DFT results

## AgZnBeAlTe4 [P222]
r2SCAN+rVV10 results
shear modulus: 23 GPa
Young's modulus: 60 GPa